A substitutional Na impurity at the Li site (Na_Li) in K2Li2RhO4 in #12 (12.5% Na) was studied in MS1, where its M_tot per cell equals 3.999 Bohr magnetons and its max. atomic spin moment ms equals 0.694 Bohr magnetons.
Within r2SCAN meta-GGA, a substitutional Mn impurity at the Hf site (Mn_Hf) in SrHfO3 in #62 (1 in 8) is found to have a M_tot per cell of 3 Bohr magnetons and a max. atomic spin moment ms of 2.671 Bohr magnetons.
Within DFT-LDA, a substitutional Na impurity at the Sn site (Na_Sn) in rutile SnO2 in #136 (25% Na) (remark: doubtful) is found to have a M_tot per cell of 0.000 Bohr magnetons and a max. atomic spin moment ms of 0.000 Bohr magnetons.
A neutral Cl vacancy (site 2 of 3) in TlZnCl3 in Cc (30-atom cell) was studied in BEEF-vdW, where its M_tot per cell equals 0.999 Bohr magnetons and its max. atomic spin moment ms equals 0.206 Bohr magnetons.
Within rVV10, a neutral native Br interstitial (Br_i) in FeOBr in #13 (24-atom cell) (remark: doubtful: the cell, or its vacuum, may be too small for this result) is found to have a M_tot per cell of 0.025 Bohr magnetons.
Within mBEEF, P substituting for O (next to 4 Gd) in Gd2Ti2O7 in Fd-3m (1 in 28) is found to have a M_tot per cell of 57 Bohr magnetons and a max. atomic spin moment ms of 6.871 Bohr magnetons.
A substitutional As impurity at the Se site (As_Se) (next to 4 Cd) in BeCd4Se5 in #82 (1 in 15) was studied in r²SCAN+D3(BJ)-ATM, where its M_tot per cell equals 0.999 Bohr magnetons and its max. atomic spin moment ms equals 0.309 Bohr magnetons.
Within optB86b-vdW, a substitutional Ir impurity at the Zn site (Ir_Zn) in wurtzite ZnS (1 in 18) is found to have a M_tot per cell of 3 Bohr magnetons and a max. atomic spin moment ms of 1.609 Bohr magnetons.
Within LDA+U, a substitutional Mn impurity at the W site (Mn_W) in CaWO4 in #88 (25% Mn) is found to have a M_tot per cell of 0.998 Bohr magnetons and a max. atomic spin moment ms of 0.924 Bohr magnetons.
A neutral missing In atom (V_In) (site 3 of 3) in ordered In0.375Al0.625N in #8 (48-atom cell) was studied in optB88-vdW, where its M_tot per cell equals 3 Bohr magnetons and its max. atomic spin moment ms equals 0.588 Bohr magnetons.
A substitutional Re impurity at the vanadium site (Re_V) in zircon-type BiVO4 (1 in 6) was studied in DFT (PBEsol), where its M_tot per cell equals 2 Bohr magnetons.
Within r²SCAN+rVV10, a substitutional Co impurity at the Cu site (Co_Cu) in stannite Cu2ZnGeTe4 (1 in 8) (remark: doubtful: the moment doesn't fit the electron count, so bands are partly filled on this k-mesh) is found to have a M_tot per cell of 2.379 Bohr magnetons and a max. atomic spin moment ms of 2.149 Bohr magnetons.